Computed values

Mg2Al2S5 (P-3m1) was studied in r2SCAN+rVV10, where its D_calc equals 2.45 g/cm3, its formation energy with respect to competing phases equals 29 meV per atom and its cohesive energy per atom equals 4.39 eV atom⁻¹.